C28H28CuN2O8 [P-1, triclinic] was studied in r²SCAN+rVV10, where its average Bader volume of N equals 12.2 Å3, its average Bader volume of H equals 5.9 Å3, its average Bader volume of Cu equals 9.7 Å3, its average Bader volume of C equals 9.7 Å3 and its average Bader volume of O equals 15.7 Å3.

Within r²SCAN+rVV10, C3H9ClOPdS [P2_1/c, monoclinic] is found to have an average Bader volume of Pd of 20.4 Å3, an average Bader volume of H of 6.1 Å3, an average Bader volume of C of 11.1 Å3, an average Bader volume of O of 18.2 Å3, an average Bader volume of S of 10.6 Å3 and an average Bader volume of Cl of 27.7 Å3.

ferrous pyrophosphate [C2/m, monoclinic] was studied in r²SCAN+U, where its average Bader volume of Fe equals 13.3 Å3, its average Bader volume of P equals 2.8 Å3 and its average Bader volume of O equals 17.6 Å3.

Sr2BiSnS5 [Cmc2_1, orthorhombic] was studied in r²SCAN+rVV10, where its average Bader volume of Sr equals 19.4 Å3, its average Bader volume of Bi equals 22.8 Å3, its average Bader volume of Sn equals 19.0 Å3 and its average Bader volume of S equals 29.8 Å3.

Within r2SCAN meta-GGA, Sc2W4Al3C3 i-MAX phase [C2/c, monoclinic] is found to have an average Bader volume of Sc of 10.8 Å3, an average Bader volume of W of 18.7 Å3, an average Bader volume of Al of 13.7 Å3 and an average Bader volume of C of 10.7 Å3.

C2H6Cl3O2Ta [P-1, triclinic] was studied in r²SCAN+rVV10, where its average Bader volume of Ta equals 10.2 Å3, its average Bader volume of H equals 6.2 Å3, its average Bader volume of C equals 9.2 Å3, its average Bader volume of O equals 13.0 Å3 and its average Bader volume of Cl equals 30.5 Å3.

Within r2SCAN meta-GGA, PrCu2Sn2 [P4/nmm] is found to have an average Bader volume of Pr of 22.4 Å3, an average Bader volume of Cu of 16.8 Å3 and an average Bader volume of Sn of 24.7 Å3.

Ca2Rh3GaSi4 [P-4m2] was studied in r2SCAN meta-GGA, where its average Bader volume of Ca equals 12.8 Å3, its average Bader volume of Rh equals 22.0 Å3, its average Bader volume of Ga equals 15.6 Å3 and its average Bader volume of Si equals 15.5 Å3.

Within r2SCAN meta-GGA, LaAu2Zn6 [P4/mmm, tetragonal] is found to have an average Bader volume of La of 22.1 Å3, an average Bader volume of Au of 24.7 Å3 and an average Bader volume of Zn of 14.9 Å3.

Within r2SCAN meta-GGA, GdHfF7 [P2_1, monoclinic] is found to have an average Bader volume of Gd of 13.8 Å3, an average Bader volume of Hf of 9.8 Å3 and an average Bader volume of F of 15.8 Å3.

Within r2SCAN meta-GGA, Sc5TiAg4 [P4/mmm, tetragonal] is found to have an average Bader volume of Sc of 12.7 Å3, an average Bader volume of Ti of 27.1 Å3 and an average Bader volume of Ag of 27.8 Å3.

Within r2SCAN meta-GGA, Pa8HfS17 [C2/m] is found to have an average Bader volume of Pa of 19.5 Å3, an average Bader volume of Hf of 12.0 Å3 and an average Bader volume of S of 25.0 Å3.

Sr2SnGeSe5 [Cmc21] was studied in r²SCAN+rVV10, where its average Bader volume of Sr equals 19.3 Å3, its average Bader volume of Sn equals 22.9 Å3, its average Bader volume of Ge equals 16.5 Å3 and its average Bader volume of Se equals 33.5 Å3.

Pd8Cu2Al [C2/m] was studied in r2SCAN meta-GGA, where its average Bader volume of Pd equals 15.9 Å3, its average Bader volume of Cu equals 11.3 Å3 and its average Bader volume of Al equals 6.7 Å3.

NaCu2CmF8 [I422, tetragonal] was studied in r²SCAN+U, where its average Bader volume of Na equals 8.1 Å3, its average Bader volume of Cu equals 10.2 Å3, its average QTAIM atomic volume of Cm equals 16.2 Å3 and its average Bader volume of F equals 13.7 Å3.

Within r2SCAN meta-GGA, BaMg4Au2 [P42/mnm] is found to have an average Bader volume of Ba of 27.7 Å3, an average Bader volume of Mg of 10.5 Å3 and an average Bader volume of Au of 48.8 Å3.

LiYbFeF6 [P-1] was studied in r²SCAN+U, where its average Bader volume of Li equals 2.9 Å3, its average Bader volume of Yb equals 12.9 Å3, its average Bader volume of Fe equals 8.7 Å3 and its average Bader volume of F equals 14.4 Å3.

EuUO3 [Pnma, orthorhombic] was studied in r²SCAN+U, where its average Bader volume of Eu equals 18.3 Å3, its average Bader volume of U equals 17.1 Å3 and its average Bader volume of O equals 14.6 Å3.

Within r2SCAN meta-GGA, Y3NCl6 [P-1, triclinic] is found to have an average Bader volume of Y of 14.1 Å3, an average Bader volume of N of 15.6 Å3 and an average Bader volume of Cl of 29.5 Å3.

Within r2SCAN meta-GGA, HfCo6As4 [P-6m2, hexagonal] is found to have an average Bader volume of Hf of 13.5 Å3, an average Bader volume of Co of 11.0 Å3 and an average Bader volume of As of 15.6 Å3.

Rb3Ir2H9 [P63/mmc] was studied in r2SCAN meta-GGA, where its average Bader volume of Rb equals 29.0 Å3, its average Bader volume of Ir equals 21.4 Å3 and its average Bader volume of H equals 9.9 Å3.

Tl4SF2 [Cmcm, orthorhombic] was studied in r²SCAN+rVV10, where its average Bader volume of Tl equals 28.1 Å3, its average Bader volume of S equals 28.6 Å3 and its average Bader volume of F equals 14.3 Å3.

Within r2SCAN meta-GGA, Hf3Pt4Bi2Sb2 [I-42m, tetragonal] is found to have an average Bader volume of Hf of 14.6 Å3, an average Bader volume of Pt of 26.7 Å3, an average Bader volume of Bi of 29.8 Å3 and an average Bader volume of Sb of 25.1 Å3.

Na[B(OH)3][B3O3F2(OH)2] [P-1, triclinic] was studied in r2SCAN meta-GGA, where its average Bader volume of Na equals 8.5 Å3, its average Bader volume of H equals 1.6 Å3, its average Bader volume of B equals 1.5 Å3, its average Bader volume of O equals 18.1 Å3 and its average Bader volume of F equals 15.7 Å3.

FeRuSi2 [P4/mmm] was studied in r2SCAN meta-GGA, where its average Bader volume of Fe equals 10.9 Å3, its average Bader volume of Ru equals 14.8 Å3 and its average Bader volume of Si equals 9.8 Å3.

Sc5Se4S [Immm, orthorhombic] was studied in r2SCAN meta-GGA, where its average Bader volume of Sc equals 11.4 Å3, its average Bader volume of Se equals 28.8 Å3 and its average Bader volume of S equals 25.8 Å3.

Within r²SCAN+rVV10, KYSe2 [R-3m, rhombohedral] is found to have an average Bader volume of K of 21.2 Å3, an average Bader volume of Y of 15.3 Å3 and an average Bader volume of Se of 38.9 Å3.

Within r2SCAN meta-GGA, Ni2Rh6Pt [C2/m, monoclinic] is found to have an average Bader volume of Ni of 10.4 Å3, an average Bader volume of Rh of 13.9 Å3 and an average Bader volume of Pt of 16.0 Å3.

InIrO4 [P2/c, monoclinic] was studied in r2SCAN meta-GGA, where its average Bader volume of In equals 11.6 Å3, its average Bader volume of Ir equals 11.6 Å3 and its average Bader volume of O equals 11.9 Å3.

KAg2SbS3 [P-1, triclinic] was studied in r2SCAN meta-GGA, where its average Bader volume of K equals 22.0 Å3, its average Bader volume of Ag equals 21.6 Å3, its average Bader volume of Sb equals 23.0 Å3 and its average Bader volume of S equals 29.0 Å3.

RbBaYCl6 [P-31c, trigonal] was studied in r²SCAN+rVV10, where its average Bader volume of Rb equals 28.8 Å3, its average Bader volume of Ba equals 28.4 Å3, its average Bader volume of Y equals 13.9 Å3 and its average Bader volume of Cl equals 37.5 Å3.

Ca11(CN2)2N6 [P4_2/mnm, tetragonal] was studied in r2SCAN meta-GGA, where its average Bader volume of Ca equals 13.8 Å3, its average Bader volume of C equals 7.1 Å3 and its average Bader volume of N equals 20.9 Å3.